fluorine-covered α-cristobalite SiO2(101) at 4.9 F atoms/nm², etch step (*O)3SiF + HF(g) + H2O(g) → (*O)2SiF2 + *OH + H2O(g) (HF breaking the Si-O back bond, with H2O as the proton's relay), A_cell = 1.63 nm²; r2SCAN+rVV10 (remark: this method missed its lab check on barriers; a lower path may exist); activation barrier (from the adsorbed state): 0.94 eV; transition-state energy (relative to the separated reactants): -0.03 eV; reverse barrier (from the adsorbed products): 0.58 eV
Si(110) surface with each topmost Si atom bonded to one H atom, etch step (*Si)SiF3 + HF(g) → *SiH + SiF4(g) (HF breaking the last Si-Si back bond; once the site has reacted with 2 HF), A_cell = 1.25 nm²; HSE06-D3(BJ)//r2SCAN+rVV10 with a ωB97M-V cluster correction (remark: r2SCAN+rVV10 missed its lab check on barriers); activation barrier (from the adsorbed state): 1.78 eV; transition-state energy (relative to the separated reactants): 1.60 eV